crystal  symmetry  method  result
LiMnFeO₄  Imma, no. 74  r²SCAN+U shifted to the HSE06 gap  refractive index at 589 nm (along a) 2.39; refractive index at 589 nm (along b) 2.27; refractive index at 589 nm (along c) 2.35
Ca2Ti6O11N2  Cm  r²SCAN shifted to the HSE06 gap  refractive index at 589 nm (at 26° from c) 2.24; refractive index at 589 nm (along b) 2.31; refractive index at 589 nm (at 36° from a) 2.47
Sc2SeO6  P321  r²SCAN shifted to the HSE06 gap  refractive index at 589 nm (across c) 2.02; refractive index at 589 nm (along c) 1.99
Li₂SrHfCl₈  P1̄, no. 2  r²SCAN+rVV10 shifted to the HSE06 gap  refractive index at 589 nm (at 47° from b) 1.73; refractive index at 589 nm (at 26° from c) 1.76; refractive index at 589 nm (at 34° from a) 1.78